Simulation summary

PBEsol run on K3Ba6SbP2O3 [C2/m] finished: orientationally averaged effective hole mass (harmonic average) = 0.173 m0
r²SCAN run on ReRb₃O₄ [#44] finished: median ħω of optical transitions = 7.264 eV